Calculated properties

At the r2SCAN+rVV10 level, the Al(111)–ML PtSe2 interface shows a ΔE_vac on adding the sheet of 0.676 eV.

According to r2SCAN+rVV10, the 1T-TaSe2–ML ZrNCl interface has a ΔE_vac on adding the sheet of -0.086 eV.

According to r2SCAN+rVV10, the 1T-TaSe2–ML MoSi2N4 interface has a ΔE_vac on adding the sheet of -0.157 eV.

According to r2SCAN+rVV10, the 1T-TaSe2–ML PdSe2 interface has a ΔE_vac on adding the sheet of 0.010 eV.

At the r2SCAN+rVV10 level, monolayer TiS3 on Al(111) (remark: the sheet didn't stay whole) shows a ΔE_vac on adding the sheet of 0.833 eV.

At the r2SCAN+rVV10 level, the WSi2(110)–ML arsenene interface shows a ΔE_vac on adding the sheet of 0.011 eV.

According to r2SCAN+rVV10, monolayer GeSe on 1T-TaS2 has a ΔE_vac on adding the sheet of -0.376 eV.

At the r2SCAN+rVV10 level, monolayer SnO on Rh(110) shows a ΔE_vac on adding the sheet of -0.045 eV.

At the r2SCAN+rVV10 level, the 1T-TaSe2–ML WS2 interface shows a ΔE_vac on adding the sheet of -0.080 eV.

According to r2SCAN+rVV10, the Rh(110)–ML MoSi2N4 interface has a ΔE_vac on adding the sheet of -0.933 eV.

According to r2SCAN+rVV10, the Ag(110)–ML WSSe (S side down) interface has a ΔE_vac on adding the sheet of -0.517 eV.

According to r2SCAN+rVV10, the Al(111)–ML GaTe interface has a ΔE_vac on adding the sheet of -0.077 eV.

According to r2SCAN+rVV10, the Cu(110)–ML GeSe interface (remark: the sheet didn't stay whole) has a ΔE_vac on adding the sheet of -0.155 eV.

According to r2SCAN+rVV10, monolayer MoSSe (S side down) on Pd(110) has a ΔE_vac on adding the sheet of -0.466 eV.

According to r2SCAN+rVV10, the Ga(010)–ML BiOI interface has a ΔE_vac on adding the sheet of -0.038 eV.

At the r2SCAN+rVV10 level, the Rh(110)–ML h-BN interface shows a ΔE_vac on adding the sheet of -0.954 eV.